Calculated properties

- β-phase Si3N4(0001) covered by 6.0 OH and 6.0 NH per nm², reaction O-H* + Hf(NEtMe)4 → O-Hf(NEtMe)3* + HNEtMe (Hf(NEtMe)4 = tetrakis(ethylmethylamido)hafnium), 1.50 nm² cell: optB88-vdW//r2SCAN+rVV10 (remark: not checked against measurements; the slab has a lower form) E(adsorbed products) − E(separated reactants) -1.96 eV, reaction energy from the separated reactants to the separated products -1.75 eV, E_des of the gaseous product 0.21 eV